Calculated properties

Formula; Theory; Result
pseudomorphic Fe film on Re(0001); r²SCAN+rVV10; "lesser of the two principal misfit strains, relative to the layer's own bcc (110) (positive if stretched) -3.6 %; ε_max, principal misfit strain referenced to the film's own bcc (110) (tensile positive) 18.0 %; biaxial strain ε vs. fcc (111) at equal volume per atom (tensile > 0) 8.2 %"
pseudomorphic Al film on Ta(110); r²SCAN+rVV10; "lower principal misfit strain (positive if stretched) (against its own fcc (111)) -4.7 %; higher principal misfit strain (positive if stretched) (against its own fcc (111)) 16.8 %; in-plane misfit strain with respect to bcc (110) of the same atomic volume (positive in tension) 4.0 %"
pseudomorphic Fe film on Pt(111); r²SCAN+rVV10; "lesser of the two principal misfit strains, relative to the layer's own bcc (110) (positive if stretched) -2.8 %; ε_max, principal misfit strain referenced to the film's own bcc (110) (tensile positive) 19.1 %; biaxial strain ε vs. fcc (111) at equal volume per atom (tensile > 0) 9.1 %"
pseudomorphic Nb film on Pt(111); r²SCAN+rVV10; "lesser of the two principal misfit strains, relative to the layer's own bcc (110) (positive if stretched) -15.7 %; ε_max, principal misfit strain referenced to the film's own bcc (110) (tensile positive) 3.2 %; biaxial strain ε vs. fcc (111) at equal volume per atom (tensile > 0) -5.4 %"
pseudomorphic Fe film on Ru(0001); r²SCAN+rVV10; "lesser of the two principal misfit strains, relative to the layer's own bcc (110) (positive if stretched) -5.5 %; ε_max, principal misfit strain referenced to the film's own bcc (110) (tensile positive) 15.7 %; biaxial strain ε vs. fcc (111) at equal volume per atom (tensile > 0) 6.0 %"
pseudomorphic Pd film on Mo(110); r²SCAN+rVV10; "lower principal misfit strain (positive if stretched) (against its own fcc (111)) -6.7 %; higher principal misfit strain (positive if stretched) (against its own fcc (111)) 14.3 %; in-plane misfit strain with respect to bcc (110) of the same atomic volume (positive in tension) 1.8 %"
pseudomorphic W film on Zn(0001); r²SCAN+rVV10; "lesser of the two principal misfit strains, relative to the layer's own bcc (110) (positive if stretched) -17.9 %; ε_max, principal misfit strain referenced to the film's own bcc (110) (tensile positive) 0.5 %; biaxial strain ε vs. fcc (111) at equal volume per atom (tensile > 0) -7.9 %"
pseudomorphic Ni film on Ta(110); r²SCAN+rVV10; "lower principal misfit strain (positive if stretched) (against its own fcc (111)) 9.7 %; higher principal misfit strain (positive if stretched) (against its own fcc (111)) 34.4 %; in-plane misfit strain with respect to bcc (110) of the same atomic volume (positive in tension) 19.8 %"
pseudomorphic Nb film on Ti(0001); r²SCAN+rVV10; "lesser of the two principal misfit strains, relative to the layer's own bcc (110) (positive if stretched) -11.1 %; ε_max, principal misfit strain referenced to the film's own bcc (110) (tensile positive) 8.9 %; biaxial strain ε vs. fcc (111) at equal volume per atom (tensile > 0) -0.2 %"
pseudomorphic Co film on Fe(110); r²SCAN+rVV10; "lower principal misfit strain (positive if stretched) (against its own hcp (0001)) -5.4 %; higher principal misfit strain (positive if stretched) (against its own hcp (0001)) 15.9 %; in-plane misfit strain with respect to bcc (110) of the same atomic volume (positive in tension) 3.4 %"
pseudomorphic V film on Co(0001); r²SCAN+rVV10; "lesser of the two principal misfit strains, relative to the layer's own bcc (110) (positive if stretched) -17.2 %; ε_max, principal misfit strain referenced to the film's own bcc (110) (tensile positive) 1.4 %; biaxial strain ε vs. fcc (111) at equal volume per atom (tensile > 0) -7.0 %"
pseudomorphic Fe film on Cu(111); r²SCAN+rVV10; "lesser of the two principal misfit strains, relative to the layer's own bcc (110) (positive if stretched) -11.8 %; ε_max, principal misfit strain referenced to the film's own bcc (110) (tensile positive) 8.0 %; biaxial strain ε vs. fcc (111) at equal volume per atom (tensile > 0) -1.0 %"